{"compound": "La8GaSn2", "space_group": "C2/m, No. 12", "method": "r2SCAN meta-GGA", "shortest La–Ga distance [Å]": 3.10, "shortest La–Sn distance [Å]": 3.34}
{"compound": "ordered Cd0.25Zn0.75Se", "space_group": "P-4m2, No. 115", "method": "r2SCAN+rVV10", "effective mass of conduction electrons within the a–b plane [m0]": 0.12, "electron effective mass along c [m0]": 0.13}